DFT results

r2SCAN run on MoKO3 (Pm-3m) finished: minimum plasma energy over polarizations = 5.08 eV, second-highest principal plasma energy divided by the highest = 1, solar-weighted absorptance of a planar surface = 36 %, light transmittance τ_v of a layer of thickness 10 nm under daylight illumination = 97 %, plasmonic figure of merit −ε′/ε″ at 633 nm = 3.89, reflectance at 633 nm = 78 %
r2SCAN run on RuBa4Si (P4/nmm), wavelength: 633, thickness: 10 finished: minimum plasma energy over polarizations = 0.29 eV, second-highest principal plasma energy divided by the highest = 1, reflectance at 633 nm = 47 %, plasmonic figure of merit −ε′/ε″ at 633 nm = 0.24, CIELAB lightness = 72, a* = 1
r2SCAN run on LaSrO2 (I4_1/amd) finished: minimum plasma energy over polarizations = 4.48 eV, second-highest principal plasma energy divided by the highest = 1, solar-weighted absorptance of a planar surface = 36 %, light transmittance τ_v of a layer of thickness 10 nm under daylight illumination = 89 %, plasmonic figure of merit −ε′/ε″ at 633 nm = 2.88, reflectance at 633 nm = 74 %
r2SCAN run on cubic perovskite NbSrO3 (Pm-3m) finished: minimum plasma energy over polarizations = 4.81 eV, second-highest principal plasma energy divided by the highest = 1, solar-weighted absorptance of a planar surface = 34 %, light transmittance τ_v of a layer of thickness 10 nm under daylight illumination = 97 %, plasmonic figure of merit −ε′/ε″ at 633 nm = 5.26, reflectance at 633 nm = 83 %
r2SCAN run on Ti13Sc5MgN20 (P1), wavelength: 633, thickness: 10 finished: minimum plasma energy over polarizations = 2.36 eV, second-highest principal plasma energy divided by the highest = 0.77, reflectance at 633 nm = 20 %, plasmonic figure of merit −ε′/ε″ at 633 nm = 0.00, CIELAB lightness = 50, a* = 4
r²SCAN+rVV10 run on NiAs-type ScTe (P63/mmc), wavelength: 633, thickness: 10 finished: minimum plasma energy over polarizations = 2.76 eV, second-highest principal plasma energy divided by the highest = 0.71, reflectance at 633 nm = 28 %, plasmonic figure of merit −ε′/ε″ at 633 nm = 0.00, CIELAB lightness = 55, a* = 7
r2SCAN run on Be12GeB6 (P1) finished: minimum plasma energy over polarizations = 4.85 eV, second-highest principal plasma energy divided by the highest = 0.95, solar-weighted absorptance of a planar surface = 44 %, light transmittance τ_v of a layer of thickness 10 nm under daylight illumination = 85 %, plasmonic figure of merit −ε′/ε″ at 633 nm = 1.57, reflectance at 633 nm = 64 %
r²SCAN+rVV10 run on DySr3O4 (C2/m) finished: minimum plasma energy over polarizations = 3.73 eV, second-highest principal plasma energy divided by the highest = 0.93, solar-weighted absorptance of a planar surface = 41 %, light transmittance τ_v of a layer of thickness 10 nm under daylight illumination = 97 %, plasmonic figure of merit −ε′/ε″ at 633 nm = 2.55, reflectance at 633 nm = 69 %
r2SCAN run on Bi6Ba5O18 (P1) finished: minimum plasma energy over polarizations = 0.18 eV, second-highest principal plasma energy divided by the highest = 1, solar-weighted absorptance of a planar surface = 72 %, light transmittance τ_v of a layer of thickness 10 nm under daylight illumination = 80 %, plasmonic figure of merit −ε′/ε″ at 633 nm = 0.00, reflectance at 633 nm = 12 %
r²SCAN+rVV10 run on GaHfN2 (P3m1) finished: minimum plasma energy over polarizations = 1.81 eV, second-highest principal plasma energy divided by the highest = 1, solar-weighted absorptance of a planar surface = 52 %, light transmittance τ_v of a layer of thickness 10 nm under daylight illumination = 56 %, plasmonic figure of merit −ε′/ε″ at 633 nm = 0.10, reflectance at 633 nm = 49 %
r2SCAN run on Al2TbC2 (P-3m1) finished: minimum plasma energy over polarizations = 1.51 eV, second-highest principal plasma energy divided by the highest = 1, solar-weighted absorptance of a planar surface = 49 %, light transmittance τ_v of a layer of thickness 200 nm under daylight illumination = 0.00 %, plasmonic figure of merit −ε′/ε″ at 555 nm = 0.00, reflectance at 555 nm = 25 %
r2SCAN run on LaSrC4 (C2/m) finished: minimum plasma energy over polarizations = 2.65 eV, second-highest principal plasma energy divided by the highest = 0.84, solar-weighted absorptance of a planar surface = 51 %, light transmittance τ_v of a layer of thickness 200 nm under daylight illumination = 34 %, plasmonic figure of merit −ε′/ε″ at 555 nm = 0.00, reflectance at 555 nm = 4 %
r2SCAN run on Mo4O7F (P1), wavelength: 555, thickness: 200 finished: minimum plasma energy over polarizations = 1.16 eV, second-highest principal plasma energy divided by the highest = 0.62, reflectance at 555 nm = 31 %, plasmonic figure of merit −ε′/ε″ at 555 nm = 0.00, CIELAB lightness = 62, a* = 10
r2SCAN run on WKO3 (Pm-3m) finished: minimum plasma energy over polarizations = 5.32 eV, second-highest principal plasma energy divided by the highest = 1, solar-weighted absorptance of a planar surface = 26 %, light transmittance τ_v of a layer of thickness 10 nm under daylight illumination = 95 %, plasmonic figure of merit −ε′/ε″ at 633 nm = 7.78, reflectance at 633 nm = 90 %
r2SCAN run on CaZr2N3 (P-3m1) finished: minimum plasma energy over polarizations = 2.78 eV, second-highest principal plasma energy divided by the highest = 1, solar-weighted absorptance of a planar surface = 54 %, light transmittance τ_v of a layer of thickness 10 nm under daylight illumination = 84 %, plasmonic figure of merit −ε′/ε″ at 633 nm = 0.00, reflectance at 633 nm = 18 %
r2SCAN run on Hf6Sc8ZnN15 (R3m) finished: minimum plasma energy over polarizations = 0.74 eV, second-highest principal plasma energy divided by the highest = 1, solar-weighted absorptance of a planar surface = 40 %, light transmittance τ_v of a layer of thickness 10 nm under daylight illumination = 93 %, plasmonic figure of merit −ε′/ε″ at 633 nm = 1.84, reflectance at 633 nm = 59 %